Crystal, Case, Theory, Remark, Result
bare TiN(100), "reaction [CH3O]* + Mo(cht)(CO)3 → [CH3O]Mo(cht)(CO)2* + CO (Mo(cht)(CO)3 = tricarbonyl(cycloheptatriene)molybdenum) at a full inhibitor layer of trimethoxy(propyl)silane (bound by Si(nPr)(OMe)3 → SiC5H13O2* + CH3O*; 1.7 per nm²), 1.78 nm² cell", optB88-vdW//r²SCAN+rVV10, not checked against measurements; a spectator ligand has slipped on or left its metal, "reaction energy with the products still adsorbed, referenced to the separated reactants 0.85 eV"
"monoclinic HfO₂(001) (aminated, bridging NH₂: 3.8 nm⁻², bridging OH: 3.8 nm⁻²)", "bis(ethylcyclopentadienyl)ruthenium adsorbed, 1.06 nm² cell", transition-state theory on r²SCAN+rVV10, not checked against measurements; crowded by its periodic images; the slab has a lower form, "activation energy for molecular desorption from the Arrhenius equation at 250 °C 0.88 eV; log10(ν_des / s⁻¹) for desorption of the intact molecule at 250 °C 17.9; log10[k_des,mol (s⁻¹)] at 150 °C 7.3; log10[k_des,mol (s⁻¹)] at 250 °C 9.4; log10[k_des,mol (s⁻¹)] at 350 °C 10.7; log10[k_des,mol (s⁻¹)] at 450 °C 11.7"
bare amorphous Al2O3, "reaction Mo(PhEt)2 → Mo(PhEt)* + PhEt (Mo(PhEt)2 = bis(ethylbenzene)molybdenum), 1.11 nm² cell, gas at 10 Pa", transition-state theory on HSE06-D3(BJ)//r²SCAN+rVV10, "r2SCAN+rVV10 missed its lab check on sticking probabilities; a lower path may exist; crowded by its periodic images; from a constrained structure, not a true saddle; includes a rearrangement of the surface; one patch of a glass that a learned potential made; with estimated vibrations", "common logarithm of the net per-site reaction rate in s⁻¹ at 150 °C, competition from other reactions ignored -4.1; common logarithm of the net per-site reaction rate in s⁻¹ at 250 °C, competition from other reactions ignored -1.2; common logarithm of the net per-site reaction rate in s⁻¹ at 350 °C, competition from other reactions ignored -0.2; common logarithm of the net per-site reaction rate in s⁻¹ at 450 °C, competition from other reactions ignored -0.6"
bare W(110), "HfCl4 adsorbed on a full inhibitor layer of phenol (bound by phenol → C6H5O* + ½ H2; 2.7 per nm²), 1.48 nm² cell, gas at 10 Pa", transition-state theory on r²SCAN+rVV10, not checked against measurements; with estimated vibrations, "base-10 logarithm of the equilibrium fractional coverage of the intact adsorbate at 250 °C, without reactions -6.8"
"disordered RuO2 layer on Ru(0001), with 3.8 OH per nm² (a model of ruthenium's native oxide)", "reaction C6H6N* + H2O → aniline + OH* at a full inhibitor layer of aniline (bound by aniline + OH* → C6H6N* + H2O; 3.8 per nm²), 1.57 nm² cell, gas at 10 Pa", transition-state theory on optB88-vdW//r²SCAN+rVV10, r2SCAN+rVV10 missed its lab check on layers' densities and losses; a higher saddle may lie on the way; its electronic state is in doubt; one patch of a glass that a learned potential made, "Arrhenius activation energy for reaction from the adsorbed state (250 °C) 1.21 eV; log10 of the surface reaction rate constant relative to the adsorbed state, k in s⁻¹, T = 250 °C 0.8; log10 of the reaction probability per surface collision at 250 °C -7.9"
bare Co(0001), "H2O adsorbed on a full inhibitor layer of butylphosphonic acid (bound by BuPO3H2 → PC4H10O3* + ½ H2; 5.4 per nm²), 1.47 nm² cell", rev-vdW-DF2//r²SCAN+rVV10, r2SCAN+rVV10 missed its lab check on layers' densities and losses, "energy of molecular adsorption, with negative values meaning bound 0.00 eV"
pristine Cu(111), "bis(acetylacetonato)dicarbonylruthenium adsorbed, 1.48 nm² cell", r²SCAN+rVV10, the adsorbed molecule has a nearly broken bond, "energy of molecular adsorption, with negative values meaning bound -1.90 eV"
"amorphous Si3N4 with 4.3 NH2 and 4.3 NH per nm², carrying the product of N-H* + CoCp2 → N-Co(C5H5)* + CpH", "H2 adsorbed, 1.16 nm² cell", r²SCAN+rVV10, a bond of the adsorbed molecule is much longer than in the gas; includes a rearrangement of the surface; one patch of a glass that a learned potential made; the precursor's own reaction is doubtful; the reference surface relaxed to a lower form; the slab has a lower form, "shortest hydrogen–cobalt distance, from the molecule to the surface 1.54 Å; maximum H-H bond elongation in the molecule upon adsorption 20 %; net Bader charge of the adsorbed molecule -0.04 e"
"dried amorphous SiO2, with strained, exposed Si and 1.4 free OH per nm²", "reaction C6H6N* + H2 → aniline + H* at a full inhibitor layer of aniline (bound by aniline → C6H6N* + H*; 1.4 per nm²), 1.45 nm² cell, gas at 10 Pa", transition-state theory on ωB97M-V//r²SCAN+rVV10, r2SCAN+rVV10 missed its lab check on layers' densities and losses; a higher saddle may lie on the way; a lower path may exist; one patch of a glass that a learned potential made; the slab has a lower form, "common logarithm of the net per-site reaction rate in s⁻¹ at 150 °C, competition from other reactions ignored -26.1; common logarithm of the net per-site reaction rate in s⁻¹ at 250 °C, competition from other reactions ignored -20.6; common logarithm of the net per-site reaction rate in s⁻¹ at 350 °C, competition from other reactions ignored -16.8; common logarithm of the net per-site reaction rate in s⁻¹ at 450 °C, competition from other reactions ignored -14.1"
amorphous MoO₃ with 4.1 × 10¹⁴ OH/cm² (model of Mo native oxide), "reaction [C5H5N]* + Ru(tmm)(CO)3 → [C5H5N]Ru(tmm)(CO)2* + CO (Ru(tmm)(CO)3 = tricarbonyl(trimethylenemethane)ruthenium) at a full inhibitor layer of pyridine (bound by pyridine → C5H4N* + H*; 2.0 per nm²), 1.46 nm² cell", r²SCAN+rVV10, "not checked against measurements; a structure isn't fully relaxed; from a constrained structure, not a true saddle; one patch of a glass that a learned potential made", ETS relative to the separated reactants 1.51 eV; activation barrier from the adsorbed state 2.39 eV
hydroxylated m-ZrO₂(1̄11) with 4.5 × 10¹⁴ bridging OH/cm², "reaction Si(nPr)(OMe)3 → Si(nPr)(OMe)2* + OMe* (with one of the surface's OH pulled off it and onto the Si; Si(nPr)(OMe)3 = trimethoxy(propyl)silane), 1.33 nm² cell", r²SCAN+rVV10, this method missed its lab check on barriers; a higher saddle may lie on the way, ETS relative to the separated reactants -1.63 eV
"bare cubic TaN(100), distorted", "tetrakis(dimethylamido)hafnium adsorbed on a full inhibitor layer of bis(dimethylamino)dimethylsilane (bound by SiMe2(NMe2)2 → SiC4H12N* + C2H6N*; 1.3 per nm²), 1.54 nm² cell", r²SCAN+rVV10, its electronic state is in doubt; the ideal slab's distortion is peculiar to this cell, "shortest hydrogen–tantalum distance, from the molecule to the surface 2.53 Å; z-position of the precursor Hf relative to the top heavy atom of the undisturbed layer 2.6 Å; net Bader charge of the adsorbed molecule -0.02 e"